Within PET-MAD-S 1.6 (machine-learned potential), Sc2InAlGaN5 (space group No. 8) is found to have a bulk modulus of 211 GPa. Within optPBE-vdW, Nb4SiGe3Se4 (space group No. 121) (remark: doubtful: the cell and its end members may not have kept one structure) is found to have an energy of mixing from NbSiSe and NbGeSe in the P4/nmm structure of -6.375 meV/atom.